Calculated properties

crystal; space group; case; method; remark; result
H4SY2; R-3m; -; r2SCAN meta-GGA; -; harmonic mean of the directional hole effective masses 0.143 m₀
CdS4Te2Zn5; P3m1; -; TASK; -; harmonic mean of the directional hole effective masses 0.365 m₀
ZrSiC2; P3m1; -; WC; -; harmonic mean of the directional hole effective masses 0.337 m₀
MgPb2Se3; P-3m1; +2.4% biaxial strain in the (0001) plane; DFT (PBEsol); -; "harmonic mean of the directional hole effective masses 0.155 m₀; elastic strain energy 7.172 meV/atom; average in-plane stress (tensile positive) 1.840 GPa"
Cs2S8Zn3Zr2; P-1; -; r2SCAN meta-GGA; doubtful; harmonic mean of the directional hole effective masses 0.727 m₀
BeLiP; R-3m; -; PBEsol+D3(BJ); -; "harmonic mean of the directional hole effective masses 0.325 m₀; modulus of rigidity (Hill average) 57.85 GPa; modulus of elasticity (Hill average) 138.5 GPa; elastic stiffness constant C11 176.4 GPa; elastic stiffness constant C12 38.55 GPa"
AsBi2SbSe2Te4; Pm; -; r2SCAN+rVV10; doubtful; harmonic mean of the directional hole effective masses 0.239 m₀
BaBiNa; F-43m; -; r2SCAN meta-GGA; doubtful; harmonic mean of the directional hole effective masses 1.019 m₀
BiBr6CsLi2; R-3; -; MS1; -; harmonic mean of the directional hole effective masses 2.631 m₀
BeMgSe2Te4Zn4; Cm; -; HSE06 hybrid DFT; doubtful; harmonic mean of the directional hole effective masses 0.321 m₀
Al8NP7; P-4m2; -; MS1; -; harmonic mean of the directional hole effective masses 0.526 m₀
Mg2Si2PSbAs2; C2; -; OFR2; -; "harmonic mean of the directional hole effective masses 0.264 m₀; mixing energy relative to Mg2Si2PAs3 and Mg2Si2PSb3 in the C2 structure 7.692 meV/atom"
ordered In0.5Ga0.5F3; R-3; -; DFT-LDA; doubtful; harmonic mean of the directional hole effective masses 2.928 m₀
Zn2ZrO4; C2/m; -; PBEsol+U; -; harmonic mean of the directional hole effective masses 1.669 m₀
Hf2S3Se5Sn2; Cm; -; r2SCAN+D3(BJ); -; "harmonic mean of the directional hole effective masses 0.366 m₀; maximum phonon frequency at Γ (simulation cell) 314.3 1/cm; mixing energy relative to HfSnS4 and HfSnSe4 in the P3m1 structure -3.950 meV/atom"
ordered AlSe0.5S0.5; Pmn2_1; -; r2SCAN+D3(BJ); -; harmonic mean of the directional hole effective masses 0.874 m₀
CaCs2S2; Ibam; -; r2SCAN meta-GGA; -; harmonic mean of the directional hole effective masses 1.289 m₀
Ca4F4SSe; C2/m; -; DFT-LDA; doubtful; harmonic mean of the directional hole effective masses 0.953 m₀
Al5InP6; C222; -; r2SCAN meta-GGA; -; "harmonic mean of the directional hole effective masses 0.426 m₀; modulus of rigidity (Hill average) 48.74 GPa; modulus of elasticity (Hill average) 123.2 GPa; ν (Hill average) 0.264; HV (empirical estimate) 7.360 GPa"
K4TeSe; P4/mmm; -; r2SCAN meta-GGA; doubtful; harmonic mean of the directional hole effective masses 2.522 m₀
CaGeK2O4; I-4; -; r2SCAN+D3(BJ); doubtful; harmonic mean of the directional hole effective masses 6.717 m₀
Sn3Se4TeS; Cm; -; vdW-DF3-opt2; doubtful: the gap is so narrow that the bands may be inverted; harmonic mean of the directional hole effective masses 0.601 m₀
AlGa2N4Sc; Pmm2; -; N12; doubtful; harmonic mean of the directional hole effective masses 1.416 m₀
Cl2Cs2I2Mg; I4/mmm; -; BLYP+D3(BJ); doubtful; harmonic mean of the directional hole effective masses 1.055 m₀